{"compound": "Ba3Sn2O7", "space_group": "I4/mmm", "system": "Fe substituting for Sn, 1 in 4", "method": "LDA+U", "net μ_spin per cell [μB]": 3.999, "maximum spin magnetic moment on a single atom [μB]": 3.640}